Simulation summary

Calculations on tetragonal Mg2 S1 Se1 [I-42d] with HISS yield a theoretical band gap of 4.45 eV. As measured, Ga (Cmce) has a mean surface energy of 0.77 J/m² (293 K). With GGA-PBEsol, we obtain for the (110) surface of Ga-III [I4/mmm] (9.9 Å film) an E_surf of 0.70 J m⁻². Calculations on Mn2Ni10Al3Ga [Amm2] with MACE-MPA-0 (machine-learned potential) yield a bulk modulus B of 160 GPa. With BEEF-vdW, we obtain for the (100) facet of tetragonal samarium nickel germanide SmNi2Ge2 [I4/mmm] (4.1-Å-thick slab) a work function φ of 4.07 eV. Calculations on a neutral B vacancy (9-fold site) in MoMn2B4 [Immm] (35-atom cell) with r2SCAN+rVV10 yield a density of electronic states g(E) within roughly 0.4 eV on either side of the Fermi level of 0.306 states/eV per atom, a spin polarization ratio near the Fermi energy of -17.60 %, a total spin moment per cell of 22.75 Bohr magnetons and a maximum spin magnetic moment on a single atom of 2.673 Bohr magnetons. Calculations on tetragonal Cu8 Ga3 In1 Sc2 Ti2 [I4/mmm] with PET-OMat-S (machine-learned potential) yield a cell volume per atom of 15.3 Å3/atom. Calculations on a sheet of ZrPtSSe3 [Pm] (3 layers) with sX-LDA yield a theoretical minimum direct energy gap of 0.674 eV. Calculations on monoclinic tantalum niobium oxide TaNbO5 [C2] with SOGGA11-X yield a theoretical max. energy gap near E_F of 6.508 eV and a theoretical HOMO-LUMO gap of 6.508 eV. Calculations on a neutral Ca-site vacancy (VCa) in orthorhombic calcium thallium oxide CaTl2O4 [Cmcm] (periodic cell with 42 atoms) with DFT-LDA yield a theoretical HOMO-LUMO gap of 0.000 eV. Calculations on the (110) surface of M-YTaO4 [C2/c] (4.7 Å film) with r2SCAN meta-GGA yield an E_surf of 1.19 J m⁻². Calculations on Pt substituting for Mn in MgMn2O4 [Fddd] (1 in 8) with r2SCAN meta-GGA yield a total spin moment per cell of 3 Bohr magnetons and a maximum spin magnetic moment on a single atom of 3.419 Bohr magnetons. Calculations on the (001) facet of tetragonal intermetallic WIr8 [I4/mmm] (7.7-Å-thick slab) with HSE06 hybrid DFT (remark: doubtful: it includes the strain energy of another functional's geometry) yield an E_surf of 3.69 J m⁻².